Simulation summary

With r²SCAN, we obtain for Y3IrPt2Zn3 (space group P-62m) an ωp of 3.38 eV, a root mean square (RMS) electron velocity on the Fermi surface of 3.97 ×10⁵ m/s, a ρ·λ of 18.4 ×10⁻¹⁶ Ω m², a smallest intraband plasma frequency of 2.92 eV, a Drude plasma energy (maximum over directions) of 4.15 eV and a ρλ product along the best axis of 11.2 ×10⁻¹⁶ Ω m².

Calculations on AgErTe₂ (space group P-42₁m) with HSE06 (remark: 4f levels left out) yield a computed energy band gap of 1.41 eV.

Calculations on LaCoSn2 (space group Cmcm) with r²SCAN yield an electronic density of states at the Fermi level N(EF) of 0.41 per eV per atom.

Calculations on Zr₂Ac₅O₁₂ (space group C2/m) with HSE06 yield a computed single-spin-channel band gap of 5.53 eV.

With r²SCAN+rVV10, we obtain for Rb2ZrTe3 (space group P21/c) a single-crystal elastic constant C46 of 0.3 GPa.

Calculations on Ir₃RhCo₄ (space group C2/m) with r²SCAN yield a mean atoms-in-molecules (AIM) basin volume for Co of 10.4 Å³, a mean atoms-in-molecules (AIM) basin volume for Rh of 12.8 Å³ and a mean atoms-in-molecules (AIM) basin volume for Ir of 15.7 Å³.

With r²SCAN + SOC, we obtain for Ga₂InAgBr₈ (space group P-3) a r2SCAN+SOC band gap of 2.94 eV.

Calculations on InLaBa₂Te₄ (space group P2/m) with r²SCAN+rVV10 shifted to the HSE06 gap yield a long-wavelength index of refraction of 2.78, a high-frequency dielectric constant of 7.74, a n at 589 nm of 3.18, a long-wavelength birefringence of 0.187, a birefringence value (Δn) at λ = 589 nm of 0.217 and a direct absorption onset at α = 1 μm⁻¹ of 1.63 eV.